{"formula": "Ti2W2C3", "sg": "C2/m", "case": "(001) surface, 5.1 Å film", "xc": "HSE06", "density of states within about 0.2 eV of the Fermi energy [states/eV per atom]": 0.374}
{"formula": "ordered Sn0.5Si0.5O2", "sg": "Cmmm", "case": "(010) surface, 6.4 Å film", "xc": "HSE06@PBE", "electron affinity (EA) [eV]": 5.37}
{"formula": "CuInS2", "sg": "R3m", "case": "(11-20) surface, 9.7 Å film", "lab value": "CuInS2 (I-42d): ionisation energy = 5.05 eV", "xc": "GGA-PBEsol", "IP [eV]": 4.71}
{"formula": "scheelite-type EuVO4", "xc": "GGA-PBEsol", "atomic volume [Å³/atom]": 12.2}
{"formula": "Y4ZnSe3", "sg": "I4/mmm", "case": "neutral Se monovacancy (site 1 of 2), 32-atom cell, from the pure elements", "xc": "vdW-DF", "remark": "doubtful: it includes the strain energy of another functional's geometry", "defect formation energy [eV]": 4.39}
{"formula": "Sc5GeSe2S3", "sg": "C2/m", "xc": "GGA-PBEsol", "density of states within about 0.4 eV of the Fermi energy [states/eV per atom]": 0.223, "arithmetic mean of the Voigt and Reuss shear moduli [GPa]": 54.06, "Young's modulus (Voigt–Reuss–Hill average) [GPa]": 132.2, "maximum zone-centre phonon frequency ω_max of the modelled cell [cm⁻¹]": 302.6, "formation energy referenced to the C2/m phases of Sc5GeSe5 and Sc5GeS5 [meV atom⁻¹]": 12.05, "Poisson's ratio (Voigt–Reuss–Hill average)": 0.222}
{"formula": "Mg3Hf2TiN6", "case": "(100)-cut slab, about 13 Å thick (on the ordered crystal's own axes), with Zn for the outermost Mg", "xc": "GW (G₀W₀@r2SCAN)", "theoretical band gap [eV]": 2.18}
{"formula": "PtCu3Al4", "sg": "Im-3m", "xc": "GGA-PBEsol", "atomic volume [Å³/atom]": 13.3}
{"formula": "NiCu8", "sg": "I4/mmm", "xc": "r²SCAN", "atomic volume [Å³/atom]": 11.3}
{"formula": "CuInSiTe4", "sg": "I-4", "case": "Se substituting for Te, 1 in 20", "xc": "HSE06", "ΔE_sub [eV]": -0.39}
{"formula": "GdCu2Ge2", "sg": "I4/mmm", "xc": "HSE06", "magnetization M [Bohr magnetons per atom]": 1.41}
{"formula": "TiVAl2", "sg": "P4/mmm", "xc": "r²SCAN", "length of lattice vector a [Å]": 2.731, "c [Å]": 8.055}
{"formula": "Mg2CdZn2S5", "sg": "I-4m2", "case": "(100) surface, 7.8 Å film", "xc": "r²SCAN", "IP [eV]": 6.33}
{"formula": "KLuO2", "sg": "R-3m", "case": "(11-20) surface, 6.7 Å film", "xc": "r²SCAN", "specific surface energy [J m-2]": 1.23}
{"formula": "Pd3Au3Ag", "sg": "P6_3/m", "xc": "r2SCAN+SOC", "remark": "doubtful: it includes the strain energy of another functional's geometry", "formation energy [eV per atom]": -0.09}
{"formula": "Ag2SnSe3", "sg": "Cm", "case": "neutral Se interstitial, 36-atom cell", "lab value": "undoped Ag2SnSe3 (phase not stated): band gap = 0.81 eV (293 K, photoelectric gap, photoconductivity)", "xc": "PBE0-1/3", "theoretical largest gap near E_F [eV]": 2.272, "theoretical energy gap between occupied and unoccupied states [eV]": 2.272}
{"formula": "ZrMoTiSe3Te3", "sg": "Cm", "xc": "LDA", "density of states within about 0.4 eV of the Fermi energy [states/eV per atom]": 0.631}
{"formula": "InSe3", "sg": "P1", "case": "two-dimensional crystal, 1 layer", "xc": "rVV10", "formation energy [eV per atom]": -0.14}
{"formula": "Ba2WO5", "sg": "Pnma", "case": "Cs substituting for Ba (site 1 of 2), 1 in 8", "xc": "LDA", "net spin magnetisation per cell [Bohr magnetons]": 1, "maximum spin magnetic moment on a single atom [Bohr magnetons]": 0.201}
{"formula": "TaRh2", "sg": "I4_1/amd", "case": "(001) surface, 6.0 Å film", "xc": "r2SCAN+SOC", "density of states within about 0.2 eV of the Fermi energy [states/eV per atom]": 0.539}
{"formula": "Cs4RuO4", "sg": "I4/m", "xc": "HSE06", "remark": "not the ground state", "atomic volume [Å³/atom]": 25.2}
{"formula": "Ga6N5Sb", "sg": "Pm", "case": "neutral N monovacancy (site 3 of 5), 24-atom cell, from the pure elements", "xc": "HSE06", "remark": "doubtful: it includes the strain energy of another functional's geometry", "defect formation energy [eV]": 0.52}
{"formula": "AgCuCdSiSe4", "sg": "I-4", "xc": "HSE06", "theoretical largest gap near E_F [eV]": 1.408, "theoretical energy gap between occupied and unoccupied states [eV]": 1.408}
{"formula": "SrRuP2O8", "sg": "C2/m", "case": "Si substituting for P, 1 in 6", "xc": "LDA", "net spin magnetisation per cell [Bohr magnetons]": 6.939, "maximum spin magnetic moment on a single atom [Bohr magnetons]": 1.482}
{"formula": "Cr3Si-type Mo3Pt", "case": "Ag substituting for Pt, 1 in 8", "xc": "HSE06", "density of states within about 0.4 eV of the Fermi energy [states/eV per atom]": 0.763}
{"formula": "TiSi2", "sg": "C2/c", "case": "Ta substituting for Ti, 1 in 10", "xc": "HSE06", "density of states within about 0.4 eV of the Fermi energy [states/eV per atom]": 0.229}
{"formula": "Co2Ga2Sn", "sg": "P-3m1", "case": "(0001) surface, 9.7 Å film", "xc": "r²SCAN", "density of states within about 0.2 eV of the Fermi energy [states/eV per atom]": 0.706}
{"formula": "Y2Pt3PdGe4", "sg": "P-4m2", "case": "neutral Ge monovacancy (site 3 of 3), 30-atom cell", "xc": "r²SCAN", "average outward displacement of the defect's nearest neighbors [Å]": -0.203, "maximum atomic displacement in the host lattice [Å]": 0.422}
{"formula": "PdBiAs", "sg": "P213", "case": "(001) surface, 9.5 Å film", "xc": "GGA-PBEsol", "electron work function [eV]": 4.42}
{"formula": "WMoPtAl9", "sg": "P312", "xc": "N12-SX", "density of states within about 0.4 eV of the Fermi energy [states/eV per atom]": 0.361}
{"formula": "Mg2NiIn8", "sg": "P4/mmm", "case": "neutral Mg monovacancy, 33-atom cell", "xc": "GGA-PBEsol", "density of states within about 0.4 eV of the Fermi energy [states/eV per atom]": 0.416}
{"formula": "In4PAsSb2", "sg": "P3m1", "case": "Te substituting for As, 1 in 4", "xc": "MACE-MPA-0+D3(BJ) (machine-learned potential)", "ΔE_sub [eV]": 0.01}